Computed values

r²SCAN run on tetragonal Hf4Ni4Si7 (space group I4/mmm, tetragonal) finished: D(E_F) = 0.40 per eV per atom
r²SCAN run on tetragonal Ca2Si3Zn5 (space group P4mm, tetragonal) finished: ρλ product along the least favorable axis = 63.1 ×10⁻¹⁶ Ω m²
r²SCAN+rVV10 run on triclinic Ag2S4SiTe (space group P1, triclinic) finished: first-neighbor distance r(Si–S) = 2.11 angstrom, first-neighbor distance r(Ag–S) = 2.43 angstrom, first-neighbor distance r(Te–S) = 2.51 angstrom
r²SCAN run on tetragonal NbPtZr2 (space group P4/mmm, tetragonal) finished: unscreened Drude plasma energy = 5.46 eV, lowest of the three principal unscreened plasma energies = 4.87 eV, lowest plasmon frequency = 11.55 eV, −ε_1/ε_2 at 633 nm = 0.43, solar-weighted absorptance of an optically thick sample = 32 %, luminous transmittance T_lum for a 10 nm thin film = 19 %
r²SCAN run on orthorhombic dimanganese arsenide (space group Pnma, orthorhombic) finished: ρλ product along the least favorable axis = 61.7 ×10⁻¹⁶ Ω m², degree of spin polarization of the current = 36 %
r²SCAN run on orthorhombic Al4Ir2Y (space group Pnma, orthorhombic), iridium-193 Mössbauer spectra finished: site-averaged isomer shift δ_IS (rel. to Ir metal) = 1.20 mm/s
r²SCAN run on orthorhombic CaInMgSn (space group Pmmm, orthorhombic) finished: total DOS at the Fermi energy calculated with SOC = 0.33 per eV per atom
r²SCAN run on Sc2Ir3Ga (space group P-3m1) finished: volume-normalised absorption cross-section of a small spherical particle in water over 400–700 nm = 17 μm²/μm³, volume-normalised absorption cross-section of a small spherical particle in water over 700–1350 nm = 3.6 μm²/μm³